formula, space group, theory, result
Na2CuCoF6, P21/c, HSE06, calculated band gap 3.23 eV
monoclinic Ag2AuSbTe4, P2/m, r²SCAN+rVV10, unscreened Drude ħω_p 3.87 eV; minimum unscreened ħω_p over polarizations 2.58 eV; lowest plasmon excitation energy 15.29 eV; solar absorptivity of the opaque material 38 %; visible transmittance T_vis at a film thickness of 10 nm 16 %; width of the energy range where the principal components of Re ε differ in sign 0.00 eV
Mn3FeN3, P63/mmc, r2SCAN, formation energy -0.41 eV per atom
monoclinic AuSn4SeS2, P2/m, r2SCAN, C44 34.1 GPa; C55 31.0 GPa; C66 21.8 GPa; C15 -13.3 GPa; C25 17.1 GPa; C35 -0.7 GPa
hexagonal Ti4AlSnC2, P-6m2, r2SCAN, 5p orbital population per Sn atom (occupied states) 2.9; 2p orbital population per C atom (occupied states) 3.4; mean energy of the filled carbon 2p states measured from the Fermi level -3.61 eV
Ca6N3ICl2, P-3m1, r2SCAN, energy spacing of the two uppermost valence bands 0.00 eV
triclinic K2TiTe2Se, P-1, r²SCAN+rVV10, zz component of the Ti electric-field-gradient tensor in its principal axis system 3.68 ×10²¹ V/m²; electric field gradient asymmetry η at the titanium nucleus 0.08; modulus of the titanium nuclear quadrupole coupling e²Qq/h 22.0 MHz; highest-frequency Ti NQR line 4.70 MHz; zz component of the Se electric-field-gradient tensor in its principal axis system -2.91 ×10²¹ V/m²; electric field gradient asymmetry η at the selenium nucleus 0.93
triclinic PbV2(P2O7)2, P-1, HSE06, calculated E_g^dir 3.24 eV; calculated band gap including spin-orbit coupling 3.18 eV
RbS2IO8, C2/m, r²SCAN + SOC, spin-orbit-induced spin splitting in the valence band 0.00 meV; coefficient α of the SOC-induced valence-band spin splitting 0.00 eV Å; conduction-band spin splitting 0.00 meV; conduction band spin splitting parameter α_c 0.00 eV Å
Sr3Rh2Ga2, Pbcm, r2SCAN, zz component of the Rh electric-field-gradient tensor in its principal axis system -8.48 ×10²¹ V/m²; electric field gradient asymmetry η at the rhodium nucleus 0.63
cubic Co2GeS4, Fd-3m, HSE06, calculated band gap 0.00 eV
AsS2, P21, r²SCAN+rVV10 shifted to the HSE06 gap, calculated absorption onset relative to the band gap 0.07 eV; photon energy hν at the 10 per micron onset of direct absorption 2.93 eV; absorption coefficient at 589 nm from direct transitions 0.77 per μm; maximum theoretical PV efficiency for a 0.5-micrometer-thick absorber (direct absorption only) 17.8 %